We ran PBEsol+D3 on the point defect V_Zn[0] (site 1 of 2) in MgCdZn4O6 (R3, no. 146) (calculated in a cell of 24 atoms) (remark: doubtful: the moment doesn't fit the electron count, so bands are partly filled on this k-mesh) and found that its cell spin magnetic moment is 1.789 μ_B and its maximum atom-resolved spin moment is 0.386 μ_B.
We ran DFT-PBE on the point defect V_Ga[0] (next to 1 As and 3 P) in ordered Ga0.6Al0.4P0.8As0.2 (Imm2, no. 44) (calculated in a cell of 30 atoms) (remark: doubtful: the moment doesn't fit the electron count, so bands are partly filled on this k-mesh) and found that its cell spin magnetic moment is 1.109 μ_B and its maximum atom-resolved spin moment is 0.162 μ_B.
When the point defect Ni_Co in Mg2CoO4 (Fd-3m, no. 227) (1 in every 4 substituted) is calculated with LDA+U, the cell spin magnetic moment is 1.062 μ_B and the maximum atom-resolved spin moment is 3.114 μ_B.
When the point defect As_S (site 1 of 2) in a sheet of Hf3S5Se (20% As substitution) is calculated with DFT-r2SCAN (remark: doubtful), the cell spin magnetic moment is 0.360 μ_B and the maximum atom-resolved spin moment is 0.101 μ_B.
When Pb substituting for Ga (site 1 of 2) in ε-GaTe (P-6m2) (1 in 16) is calculated with PBE+D3(BJ) (remark: doubtful: the moment doesn't fit the electron count, so bands are partly filled on this k-mesh), the cell spin magnetic moment is 0.556 μ_B and the maximum atom-resolved spin moment is 0.061 μ_B.
When V substituting for W in a sheet of WS2 (14.3% V) is calculated with DFT-HSE06 (remark: doubtful), the cell spin magnetic moment is 1 μ_B.
We ran DFT (LDA) on the point defect C_N (next to 3 Al and 1 Sc) in ordered Sc0.5Al0.5N (R3m, no. 160) (1 in every 14 substituted) and found that its cell spin magnetic moment is 1 μ_B and its maximum atom-resolved spin moment is 0.443 μ_B.
We ran DFT (LDA) on a neutral H interstitial in KReO4 (C2/c) (24-atom cell) and found that its cell spin magnetic moment is 1 μ_B.
We ran mBJ on Ag substituting for Mg in MgCdSn2O6 (R3) (1 in 4) and found that its cell spin magnetic moment is 1 μ_B and its maximum atom-resolved spin moment is 0.498 μ_B.
We ran DFT-r2SCAN on the point defect Mg_Y (site 2 of 2) in cubic yttrium(III) oxide (1 in every 16 substituted) and found that its cell spin magnetic moment is 0.997 μ_B and its maximum atom-resolved spin moment is 0.066 μ_B.
We ran DFT-PBE on the point defect Sn_Ga (site 4 of 4) in ordered Ga0.8Al0.2P (R3m, no. 160) (25% Sn substitution) (remark: doubtful) and found that its cell spin magnetic moment is 0.457 μ_B and its maximum atom-resolved spin moment is 0.080 μ_B.
When the point defect Ga_Sn in HfSnS4 (I-4, no. 82) (1 in every 5 substituted) is calculated with DFT-PBE, the cell spin magnetic moment is 1 μ_B and the maximum atom-resolved spin moment is 0.079 μ_B.
We ran DFT-r2SCAN on the point defect Bi_Se (6-fold site) in a sheet of ordered Sb2S0.5SeTe1.5 (1 in every 4 substituted) (remark: doubtful) and found that its cell spin magnetic moment is 1 μ_B and its maximum atom-resolved spin moment is 0.154 μ_B.
When the point defect Y_Sr in tetragonal strontium dicarbide (1 in every 8 substituted) is calculated with DFT-r2SCAN (remark: doubtful: the moment doesn't fit the electron count, so bands are partly filled on this k-mesh), the cell spin magnetic moment is 0.548 μ_B and the maximum atom-resolved spin moment is 0.039 μ_B.
We ran DFT-PBEsol on the point defect Sb_Mg in MgLu2S4 (I4_1/amd, no. 141) (1 in every 4 substituted) (remark: doubtful) and found that its cell spin magnetic moment is 0.364 μ_B and its maximum atom-resolved spin moment is 0.062 μ_B.
When the point defect V_Tl[0] (site 2 of 2) in Cs2Tl2Cl3F3 (R3m, no. 160) (calculated in a cell of 30 atoms) is calculated with DFT-r2SCAN (remark: doubtful: the moment doesn't fit the electron count, so bands are partly filled on this k-mesh), the cell spin magnetic moment is 0.778 μ_B and the maximum atom-resolved spin moment is 0.186 μ_B.
When Pb substituting for Al in V3Al (Pm-3n) (1 in 8) is calculated with r²SCAN+rVV10, the cell spin magnetic moment is 12.58 μ_B and the maximum atom-resolved spin moment is 0.587 μ_B.
We ran AM05 on the point defect Zr_Pb[0] in ordered PbZr0.5Ti0.5O3 (Pmm2, no. 25) (calculated in a cell of 30 atoms) (remark: doubtful: the moment doesn't fit the electron count, so bands are partly filled on this k-mesh) and found that its cell spin magnetic moment is 1.424 μ_B and its maximum atom-resolved spin moment is 0.404 μ_B.
We ran DFT-PBEsol on a neutral Al vacancy in CuAlTi2O6 (R3) (40-atom cell) and found that its cell spin magnetic moment is 3 μ_B and its maximum atom-resolved spin moment is 0.511 μ_B.
When N substituting for O (site 3 of 4) in CuGaW2O8 (P2) (12.5% N) is calculated with PW91, the cell spin magnetic moment is 1 μ_B and the maximum atom-resolved spin moment is 0.551 μ_B.
When the point defect V_S[0] (next to 3 Ti) in ordered Zr0.5Ti0.5SSe (P3m1, no. 156) ((0001)-oriented, in-plane biaxial strain of -3%, supercell size 24 atoms) is calculated with PBE+D3(BJ) (remark: doubtful: the moment doesn't fit the electron count, so bands are partly filled on this k-mesh), the cell spin magnetic moment is 1.009 μ_B and the maximum atom-resolved spin moment is 0.256 μ_B.
We ran mBJ on a neutral F vacancy (site 3 of 4) in Mg3CdF8 (P2/m) (24-atom cell) (remark: doubtful) and found that its cell spin magnetic moment is 1 μ_B and its maximum atom-resolved spin moment is 0.136 μ_B.
When the point defect Ti_Ga (4-fold site) in GaAlO3 (Cm, no. 8) (1 in every 6 substituted) is calculated with DFT-PBEsol, the cell spin magnetic moment is 0.958 μ_B.
We ran DFT (LDA) on Pb substituting for Ag (site 2 of 2) in Ag3Cu3N2 (P-4m2) (1 in 12) (remark: doubtful) and found that its cell spin magnetic moment is 0.004 μ_B and its maximum atom-resolved spin moment is 0.002 μ_B.
When the point defect Ge_In (next to 1 Ga and 3 S) in ordered In0.75Ga0.25Se0.5S0.5 (P3m1, no. 156) (8.33% Ge substitution) is calculated with HSE03 (remark: doubtful), the cell spin magnetic moment is 0.493 μ_B and the maximum atom-resolved spin moment is 0.049 μ_B.
When Ti substituting for Sb (site 3 of 3) in BiSb3SeTe5 (Cm) (1 in 9) is calculated with r²SCAN+D3(BJ), the cell spin magnetic moment is 0.999 μ_B and the maximum atom-resolved spin moment is 0.944 μ_B.
When the point defect V_Mg[0] in ordered Mg0.5Zn0.5F2 (Cmmm, no. 65) (24-atom simulation cell, -2% equibiaxial strain parallel to (001), a {001} plane of the underlying tetragonal lattice) is calculated with PBE+D3 (remark: doubtful), the cell spin magnetic moment is 2 μ_B.
We ran AM05 on a neutral Zn vacancy in rock-salt ZnO (Fm-3m) (32-atom cell) and found that its cell spin magnetic moment is 1.999 μ_B and its maximum atom-resolved spin moment is 0.144 μ_B.
We ran DFT-PBE on the point defect V_Ge[0] (site 2 of 5) in ordered Si0.125Ge0.875 (Pmm2, no. 25) (calculated in a cell of 32 atoms) (remark: doubtful) and found that its cell spin magnetic moment is 0.231 μ_B and its maximum atom-resolved spin moment is 0.010 μ_B.
We ran DFT-PBE on the point defect V_Ge[0] in ordered Ge0.5Si0.5O2 (Cmmm, no. 65) (calculated in a cell of 24 atoms) (remark: doubtful: the moment doesn't fit the electron count, so bands are partly filled on this k-mesh) and found that its cell spin magnetic moment is 3.44 μ_B and its maximum atom-resolved spin moment is 0.527 μ_B.
When the point defect Ti_V in cobalt(II) metavanadate (C2/m, no. 12) (1 in every 6 substituted) is calculated with DFT-PBEsol (remark: doubtful), the cell spin magnetic moment is 10 μ_B and the maximum atom-resolved spin moment is 2.474 μ_B.
We ran DFT-PBEsol on the point defect V_Al[0] (site 2 of 2) in Sc3InAl2N6 (P3m1, no. 156) (calculated in a cell of 48 atoms) (remark: doubtful: the moment doesn't fit the electron count, so bands are partly filled on this k-mesh) and found that its cell spin magnetic moment is 2.25 μ_B and its maximum atom-resolved spin moment is 0.373 μ_B.